First-principles data

With ωB97M-V//ωB97X-D3(BJ), we obtain for dissociative ionization of gaseous Pd(O₂CH)₂ to Pd(O₂CH)⁺ + O₂CH + 2e⁻ by electron impact (remark: not checked against measurements) a thermochemical onset at 0 K of 12.40 eV.
With rev-vdW-DF2, we obtain for RuO adsorbed on Ru(0001) precovered with 13.8 Zn per nm² (1.02 nm² cell) a nearest-neighbour Ru_ads–Zn_surf distance of 2.56 angstrom, a shortest Ru_ads–Ru_surf distance of 2.59 angstrom, a nearest-neighbour O_ads–Zn_surf distance of 2.01 angstrom and a Ru-O bond length of the adsorbed species of 1.89 angstrom.
With rev-vdW-DF2, we obtain for an ordered monolayer of the phosphonic acid C18H39O3P (R-PO(OH)2 → RPO3H* + H*, R = octadecyl, H* on a surface anion) on pristine (1̄11) facet of monoclinic-phase ZrO₂ (grafting density 4.51 molecules/nm², 2 per simulation cell) (remark: a proton has passed between the heads, so the equation gives their average form) a gauche defect count of the molecular tails of 0 per cell, a ⟨N_bonds⟩ (molecule–surface) of 1.5 per molecule and a mean O_ads–Zr_surf bond length of 2.18 angstrom.
Calculations on a Ga atom (bonded to 5 O; to 4 O without the defect; 2.50 Å from the defect) at interstitial H (charge -1; as a hydroxyl; nearest metals Zn at 2.5 Å, Ga at 2.5 Å, In at 2.8 Å, Zn at 2.8 Å and In at 3.0 Å) in amorphous In-Ga-Zn oxide (In:Ga:Zn = 2:2:1) with r²SCAN (remark: such values missed their lab check; a learned potential made the glass; metals trap two of the electrons, and in HSE06 such forms are almost never as stable as charge +1; the sign means little, as η is near 1) yield a gallium-71 quadrupolar coupling C_Q of 10.9 MHz and a quadrupolar asymmetry of 0.94.
Calculations on Mo_2/α-cristobalite SiO₂(101) with 4.9 single Si–OH groups per nm² (unreacted with the surface) with PBEsol (remark: the same calculation in r2SCAN+rVV10 missed its lab check; may include a change of the surface itself; rests on an intact structure that is metastable against reacting with the surface) yield an energy of the heaped or upright form less the flat-lying form of -0.23 eV.
With DD-r²SCAN, we obtain for a vacancy of O in alpha-Al2O3 (R-3c) (net spin 1 μB at charge +1 and 0 μB at charge 0) (remark: such values missed their lab check) a relaxation energy in charge state +1, from the equilibrium geometry of charge state 0 of 1.75 eV, a S (q = +1, from the q = 0 geometry) of 27, an effective vibrational quantum ħΩ at charge +1 along the generalized coordinate Q between charge states +1 and 0 of 57 meV, a relaxation energy in charge state 0, from the equilibrium geometry of charge state +1 of 1.67 eV, a S (q = 0, from the q = +1 geometry) of 27 and an effective vibrational quantum ħΩ at charge 0 along the generalized coordinate Q between charge states +1 and 0 of 56 meV.
Calculations on the C54 TiSi₂ (131) twin boundary with interstitial boron (1.37 solute atoms per nm², with a the shortest axis and c the longest) with LAK + Landauer transport (remark: the same calculation in r2SCAN missed its lab check on pure metals' clean boundaries; may not be converged) yield a change in specific resistance relative to the clean grain boundary of 0.050 fΩ m², a resistance-area product of 1.96 fΩ m², an average electron reflection coefficient of 55.2 % and a Landauer G/A of 0.2816 ×10¹⁵ S/m².
Calculations on CH₃N(ads) on NiAl(110) with Al/Ni termination with RPBE//rev-vdW-DF2 (remark: the same calculation in rev-vdW-DF2 missed its lab check) yield a formation energy w.r.t. CH₄(g) + NH₃(g) + H₂(g) of 1.32 eV.
Calculations on a sulfur atom occupying a nitrogen lattice site (S_N) in β-Si₃N₄ (N site with Si coordination number 3 and average bond distance 1.73 Å, supercell moment 0 μB for charge +1, 1 μB for charge 0) with r²SCAN (remark: one charge is never the lowest (negative U); one vibration describes it poorly; from an extrapolated curve; such barriers missed their lab check, and real ones can be far lower) yield an electron capture barrier E_b (classical, CCD, initial charge state q = +1) of 0.07 eV, an electron capture barrier from Marcus theory (initial charge state +1) of 0.07 eV and an activation barrier for capture of a hole at charge 0, Marcus model of 0.14 eV.
Calculations on rock salt-type GaN:Y (8.33% of cations) (fully relaxed Ga₄₄Y₄N₄₈ supercell, one special quasi-random structure) with r²SCAN+rVV10 yield a crystal volume per cation-sublattice site of 19.62 Å^3.
With HSE06, we obtain for H-decorated O vacancy near the interface of amorphous Al₂O₃ on amorphous InGaZn₄O₇ (2.2 Å from interface 1 on the amorphous InGaZn₄O₇ side) (remark: one site in one model; the passivant doesn't stay bonded at the defect; its depth differs with its charge) a net spin moment, q = +3 of 0.00 μB, a H–O bond length, the shortest bond of the H atom, in charge state +3 of 0.963 angstrom and an IAO charge of the H atom, charge state +3 of 0.40 e.
Calculations on polar orthorhombic (space group No. 29) ZrO₂ with Ce on 6.25% of cation sites, the dopants arranged to fill adjacent cation planes normal to c in turn (Zr₃₀Ce₂O₆₄ cell at zero stress, coherent polarization reversal via the tetragonal structure) with HSE06 on r²SCAN+rVV10 geometries yield a calculated band gap (at the transition state) of 4.05 eV.